Simulation summary

[r2SCAN+U] Cu₂AsO₄ (I4₁/amd): ⟨q_Bader⟩(Cu) = 1.03 e, ⟨q_Bader⟩(As) = 2.76 e, ⟨q_Bader⟩(O) = -1.21 e
[r2SCAN+rVV10] AuCuTe (C2/m): ⟨q_Bader⟩(Cu) = 0.32 e, ⟨q_Bader⟩(Au) = -0.31 e, ⟨q_Bader⟩(Te) = 0.00 e
[DFT-r2SCAN] WNi9Si2 (P4/mmm): ⟨q_Bader⟩(W) = 0.84 e, ⟨q_Bader⟩(Ni) = -0.17 e, ⟨q_Bader⟩(Si) = 0.36 e
[DFT-r2SCAN] Yb₂SiS₄ (P2₁/m): ⟨q_Bader⟩(Yb) = 1.56 e, ⟨q_Bader⟩(Si) = 2.69 e, ⟨q_Bader⟩(S) = -1.46 e
[DFT-r2SCAN] Zr3GeCN (P-3m1): ⟨q_Bader⟩(Zr) = 1.75 e, ⟨q_Bader⟩(Ge) = -1.18 e, ⟨q_Bader⟩(C) = -2.09 e, ⟨q_Bader⟩(N) = -1.96 e
[r2SCAN+U+rVV10] CrIn₂LiBr₆ (P2₁/c): ⟨q_Bader⟩(Li) = 0.91 e, ⟨q_Bader⟩(In) = 0.77 e, ⟨q_Bader⟩(Cr) = 1.51 e, ⟨q_Bader⟩(Br) = -0.66 e
[r2SCAN+U] Mg2CrWO6 (P21/c): ⟨q_Bader⟩(Mg) = 1.77 e, ⟨q_Bader⟩(Cr) = 1.88 e, ⟨q_Bader⟩(W) = 2.87 e, ⟨q_Bader⟩(O) = -1.38 e
[DFT-r2SCAN] SnIr₂La₂ (Immm): ⟨q_Bader⟩(La) = 1.46 e, ⟨q_Bader⟩(Ir) = -1.33 e, ⟨q_Bader⟩(Sn) = -0.26 e
[DFT-r2SCAN] InRu₂Y₅ (I4/mcm): ⟨q_Bader⟩(Y) = 1.38 e, ⟨q_Bader⟩(Ru) = -2.35 e, ⟨q_Bader⟩(In) = -2.21 e
[DFT-r2SCAN] Zn₈Au₂Pt (C2/m): ⟨q_Bader⟩(Pt) = -1.15 e, ⟨q_Bader⟩(Au) = -0.91 e, ⟨q_Bader⟩(Zn) = 0.37 e
[DFT-r2SCAN] Zr₂ScAg₂S₆ (P-31m): ⟨q_Bader⟩(Ag) = 0.51 e, ⟨q_Bader⟩(Sc) = 1.81 e, ⟨q_Bader⟩(Zr) = 2.08 e, ⟨q_Bader⟩(S) = -1.16 e
[r2SCAN+rVV10] In₄ScCl₇ (C2/m): ⟨q_Bader⟩(Sc) = 2.01 e, ⟨q_Bader⟩(In) = 0.79 e, ⟨q_Bader⟩(Cl) = -0.74 e
[DFT-r2SCAN] MoWNb₂ (F-43m): ⟨q_Bader⟩(Nb) = 0.48 e, ⟨q_Bader⟩(W) = -0.65 e, ⟨q_Bader⟩(Mo) = -0.31 e
[r2SCAN+rVV10] Zr₂ScTe₄ (C2/m): ⟨q_Bader⟩(Sc) = 1.57 e, ⟨q_Bader⟩(Zr) = 1.50 e, ⟨q_Bader⟩(Te) = -1.14 e
[DFT-r2SCAN] RhFeYGe₂ (I-4m2): ⟨q_Bader⟩(Y) = 1.73 e, ⟨q_Bader⟩(Fe) = 0.34 e, ⟨q_Bader⟩(Rh) = -0.86 e, ⟨q_Bader⟩(Ge) = -0.61 e
[DFT-r2SCAN] Zr6Fe2Al (Immm): ⟨q_Bader⟩(Zr) = 0.83 e, ⟨q_Bader⟩(Fe) = -1.87 e, ⟨q_Bader⟩(Al) = -1.23 e
[DFT-r2SCAN] Cu2Cr3GeS8 (R-3m): ⟨q_Bader⟩(Cu) = 0.63 e, ⟨q_Bader⟩(Cr) = 1.40 e, ⟨q_Bader⟩(Ge) = 1.39 e, ⟨q_Bader⟩(S) = -0.86 e
[r2SCAN+rVV10] Al₅AuTe₈ (P-42m): ⟨q_Bader⟩(Au) = -0.27 e, ⟨q_Bader⟩(Al) = 1.96 e, ⟨q_Bader⟩(Te) = -1.19 e
[r2SCAN+rVV10] Na3PuTi2Te6 (C2/m): ⟨q_Bader⟩(Na) = 0.85 e, ⟨q_Bader⟩(Pu) = 1.54 e, ⟨q_Bader⟩(Ti) = 1.48 e, ⟨q_Bader⟩(Te) = -1.17 e
[DFT-r2SCAN] AuPtF₆ (C2/c): ⟨q_Bader⟩(Pt) = 2.03 e, ⟨q_Bader⟩(Au) = 1.23 e, ⟨q_Bader⟩(F) = -0.54 e
[DFT-r2SCAN] TiAsS (Immm): ⟨q_Bader⟩(Ti) = 1.65 e, ⟨q_Bader⟩(As) = -0.65 e, ⟨q_Bader⟩(S) = -1.00 e
[r2SCAN+U+rVV10] InMnCsBr₄ (P2₁/m): ⟨q_Bader⟩(Cs) = 0.86 e, ⟨q_Bader⟩(Mn) = 1.28 e, ⟨q_Bader⟩(In) = 0.72 e, ⟨q_Bader⟩(Br) = -0.72 e
[r2SCAN+rVV10] AuKS₂ (P4/mbm): ⟨q_Bader⟩(K) = 0.82 e, ⟨q_Bader⟩(Au) = 0.35 e, ⟨q_Bader⟩(S) = -0.59 e
[DFT-r2SCAN] ZnRhNb₂ (P4/mmm): ⟨q_Bader⟩(Nb) = 0.75 e, ⟨q_Bader⟩(Rh) = -1.18 e, ⟨q_Bader⟩(Zn) = -0.33 e